NbVZn4 (F-43m) / r²SCAN / magnetic moment per atom 0.1 μB per atom
Cs2PO4 (P21/m) / r2SCAN+rVV10 shifted to the HSE06 gap / refractive index n_b at 589 nm 1.54 / 589 nm refractive index along an indicatrix axis inclined at 23° to a 1.55 / refractive index n for 589 nm light polarised at 43° to the c axis 1.71
Mg2Ir5CuB2 (P4/mbm) / r²SCAN (remark: elastically unstable) / crystal density 14.3 g cm⁻³
CaAu2BiSb (P21/m) / HSE06 / calculated E_gap with SO coupling 0.00 eV
Y3Si2 (P4/mbm) / r²SCAN / electric field gradient (EFG) V_zz at silicon nuclei 2.92 ×10²¹ V/m² / quadrupole asymmetry parameter for silicon 0.34
BaPdAs (P-6m2) / r2SCAN+rVV10 / plasma frequency 4.34 eV / Fermi velocity v_F (rms) 6.24 ×10⁵ m/s / ρ_0 × λ 17.9 ×10⁻¹⁶ Ω m² / plasma frequency along the direction where it is lowest 1.25 eV / max. plasma freq. 5.24 eV / best-axis ρλ 12.7 ×10⁻¹⁶ Ω m²
Ba3Sb2O8 (R-3m) / r²SCAN / m_e* (∥ ab) 0.48 m_0 / effective electron mass in the c direction 0.40 m_0
InCr5S8 (P1) / r²SCAN / effective hole mass at 10 degrees from the direction perpendicular to the a–c plane 3.5 m_0 / m_h* (29° from a) 6.7 m_0 / hole effective mass along a direction 16° from [10−1] 14 m_0
Y2FeRuSi2 (P-4m2) / r²SCAN / product of resistivity and electron mean free path along the least favourable axis 35.5 ×10⁻¹⁶ Ω m² / spin polarisation of the current 26 %
LiYbCu2P2 (P-3m1) / r²SCAN / plasma frequency 2.74 eV / Fermi velocity v_F (rms) 2.32 ×10⁵ m/s / ρ_0 × λ 19.7 ×10⁻¹⁶ Ω m² / plasma frequency along the direction where it is lowest 2.49 eV / max. plasma freq. 2.85 eV / best-axis ρλ 19.6 ×10⁻¹⁶ Ω m²
BeSb2 (C2/c) / HSE06 / calculated band gap 0.6 eV
PbMnF6 (Fm-3m) / r2SCAN+U / nearest-neighbour Mn–F distance 1.81 angstrom / nearest-neighbour Pb–F distance 2.42 angstrom
Na3PmEr2S6 (C2/m) / r²SCAN / electron effective mass along [100] 0.49 m_0 / m_e*[010] 0.50 m_0 / conduction-band effective mass normal to the (001) plane 0.72 m_0
NaInAs (C2/m) / r2SCAN+rVV10 / E_form -0.5 eV/atom
BaLaAl4 (F-43m) / r²SCAN / R(450 nm) 58 % / R(550 nm) 57 % / R(633 nm) 59 % / R(650 nm) 60 %
CsKBa2I6 (R3) / r2SCAN+rVV10 / K NQCC (absolute value) 0.493 MHz / highest-frequency K NQR line 0.246 MHz